With SevenNet-l3i5 (machine-learned potential), we obtain for K3SF (Pm-3m, cubic) an average volume per atom of 25 Å³ per atom.
Calculations on HNiOF (R3m, rhombohedral) (spins tetrahedral) with AM05 yield a total magnetic moment per atom of 0.0 μB per atom.